Simulation summary

Compound, Space group, Case, Theory, Remark, Result
monoclinic HfO2, P21/c, "interstitial B, net spin 1 μB at charge +2 and 0 μB at charge +1, in a metastable form at charge +2", HSE06, one charge is never the lowest (negative U); such values missed their lab check, "PL FWHM (0 K, electron capture, initial charge +2) 0.56 eV"
β-Si3N4, P63/m, "interstitial Fe, net spin 4 μB at charge +2 and 3 μB at charge +1", HISS, such values missed their lab check, "PL FWHM (0 K, electron capture, initial charge +2) 0.57 eV; luminescence band width at 0 K for capture of a hole by the defect with charge +1 0.58 eV"
diamond cubic Si, Fd-3m, "B on Si's site next to a vacancy of Si, net spin 1 μB at charge 0 and 2 μB at charge -1", HISS, the spin is unsure; such values missed their lab check, "PL FWHM (0 K, electron capture, initial charge 0) 0.15 eV"